Computed values

| crystal | symmetry | case | measured | method | remark | average electron effective mass [m₀] |
|---|---|---|---|---|---|---|
| Ge4SSe2Te | #6 | - | - | rev-vdW-DF2 | doubtful: the k-points may have missed a band edge, or a crossing of bands | 0.24 |
| Mo4S5Se3 | #156 | +1.2% biaxial strain in the (0001) plane | - | optB88-vdW | doubtful: the gap is so narrow that the bands may be inverted | 0.84 |
| WMo3Te8 | #187 | +1% uniaxial strain along [0001] | - | rev-vdW-DF2 | - | 0.49 |
| SrAl2TiO6 | #123 | - | - | DFT (PBE) | - | 0.94 |
| Sr2HfTiO6 | #25 | - | - | DFT (PBE) | - | 1.73 |
| Al7P2As5 | #160 | - | - | DFT (PBEsol) | - | 0.31 |
| BaSrZr2O6 | #38 | - | - | r2SCAN+rVV10 | - | 0.54 |
| SiO2 | #198 | +1.2% uniaxial strain along [110] | SiO2 (amorphous): electron mass 0.5 m_e (film, tunnelling effective mass, thermally grown thin oxide, Fowler-Nordheim tunnelling) | DFT (PBEsol) | - | 0.56 |
| ZrSi5N8 | #82 | - | - | rev-vdW-DF2 | - | 1.01 |
| GeSiO4 | I41/amd | - | - | DFT (PBEsol) | - | 0.27 |
| Nowotny–Juza LiCdP | - | - | - | PBE+D3 | - | 0.08 |
| Ga2AlAs3 | Imm2 | - | - | PBEsol+D3(BJ) | - | 0.06 |
| Zn4S3Te | #8 | at 2 GPa | - | DFT (PBE) | - | 0.16 |
| rhombohedral Al4C3 | #166 | +1.6% biaxial strain in the (0001) plane, other dimensions held | - | DFT (PBE) | doubtful | 0.35 |
| Ba2CdHgS4 | #31 | - | - | DFT (PBEsol) | - | 0.27 |
| BiAlO3 | #160 | -0.75% uniaxial strain along [11-20] | - | PW91 | - | 0.31 |
| TiSiC2 | R3m | +2% biaxial strain in the (0001) plane, other dimensions held | - | optB88-vdW | doubtful | 1.02 |
| Ba6TiSiO10 | #121 | - | - | DFT (PBE) | - | 1.73 |
| YNbO4 | #115 | - | - | revTPSS | doubtful | 0.59 |
| ZrGeO4 | #125 | - | - | vdW-DF-cx | - | 1.00 |
| AgLiTaNbO6 | #146 | - | - | DFT (PBE) | doubtful | 1.20 |
| BaNCSCl | P21/m | - | - | DFT (PBE) | - | 1.31 |
| Ga6P3As2Sb | #1 | - | - | PBEsol+D3 | - | 0.06 |
| Mo2TeS3 | Cm | +3% uniaxial strain along [001] | - | PBE+D3(BJ) | doubtful: the k-points may have missed a band edge, or a crossing of bands | 0.62 |